Simulation summary

Calculations on rock-salt CaO with 4 Be for Ca in 16 formula units (one quasi-random cell, stress-free, space group P1) with r²SCAN+rVV10 (remark: not checked against measurements) yield a mean bond length of Be of 1.578 Å, a shortest bond of Be of 1.513 Å, an effective coordination number of Be of 3, a largest displacement of Be from its ideal site of 1.43 Å, a mean bond length of Ca of 2.356 Å and a shortest bond of Ca of 2.212 Å.